compound & case & method & result \\
\hline
first transition state in the aqueous oxidation of the Ge-Ge bond of Ge(GeH3)2(OH)-GeH3 (a cluster model of germanium) by H2O2 with NH3 & 3 further explicit waters, etchant at 1 mol/L, its parts already together, multistep oxidation; at this point: Ge-O forms and H transfer & B3LYP-D4/C-PCM & Ge–Ge distance to the leaving group 2.444 Å; magnitude of the unstable-mode frequency 631 cm-1; bond-forming Ge–O distance 2.564 Å; entering group–reaction centre–leaving group angle 84 ° \\
first intermediate in the aqueous cleavage of the Ge-Ge bond of Ge(OGeH3)2(GeH3)-GeH3 (a cluster model of germanium under its native oxide) by OH⁻ & 3 further explicit waters, etchant at 1 mol/L, associative path; at this point: adduct & B3LYP-D4/C-PCM & Ge–Ge distance to the leaving group 2.450 Å \\
first intermediate in the aqueous cleavage of the Ge-Ge bond of Ge(GeH3)(OH)2-GeH3 (a cluster model of germanium) by HF2⁻ & 6 further explicit waters, etchant at 1 mol/L, associative path; at this point: adduct & B3LYP-D4/C-PCM & Ge–Ge distance to the leaving group 2.438 Å; length of the new Ge-F bond 2.180 Å; entering group–reaction centre–leaving group bond angle 84 ° \\
second intermediate in the aqueous cleavage of the Ge-Ge bond of GeH2(GeH3)-GeH3 (a cluster model of germanium) by F⁻ & 6 further explicit waters, etchant at 1 mol/L, direct path with no adduct; at this point: with the bond broken and a new group on the center & B3LYP-D4/C-PCM & Ge–Ge distance to the leaving group 6.099 Å \\
third transition state in the aqueous cleavage of the Ge-Ge bond of Ge(OH)-Ge at a corner of a ten-atom cage cut from germanium and capped with H, as on a (111) face (a cluster model of germanium) by HF2⁻ & 3 further explicit waters, etchant at 1 mol/L, associative path; at this point: 2 H transfers & B3LYP-D4/C-PCM & Ge–Ge distance to the leaving group 3.921 Å; magnitude of the unstable-mode frequency 675 cm-1 \\
first transition state in the aqueous cleavage of the Ge-Ge bond of GeH(GeH3)(OH)-GeH3 (a cluster model of germanium) by water (helped by NH3) & 3 further explicit waters, etchant at 1 mol/L, associative path; at this point: Ge-O forms and H transfer & B3LYP-D4/C-PCM & Ge–Ge distance to the leaving group 2.438 Å; magnitude of the unstable-mode frequency 821 cm-1; bond-forming Ge–O distance 2.236 Å; entering group–reaction centre–leaving group angle 88 ° \\
the intermediate in the aqueous cleavage of the Ge-Ge bond of GeH2(GeH3)-GeH3 (a cluster model of germanium) by F⁻ & 1 further explicit water, etchant at 1 mol/L, direct path with no adduct; at this point: with the bond broken and a new group on the center & B3LYP-D4/C-PCM & Ge–Ge distance to the leaving group 3.604 Å; length of the new Ge-F bond 1.916 Å; entering group–reaction centre–leaving group bond angle 171 ° \\
second intermediate in the aqueous cleavage of the Ge-Ge bond of Ge(GeH3)(OH)F-GeH3 (a cluster model of germanium) by OH⁻ & 3 further explicit waters, etchant at 1 mol/L, associative path; at this point: with the bond broken and a new group on the center & B3LYP-D4/C-PCM & Ge–Ge distance to the leaving group 4.204 Å \\